Computed values

formula; space group; functional; remark; mixing energy relative to La2TaAsO8 and Lu2TaAsO8 in the Cm structure [meV/atom]
TaLuLaAsO8; #8; MACE-MPA-0 (machine-learned potential); doubtful: the cell and its end members may not have kept one structure; 10.36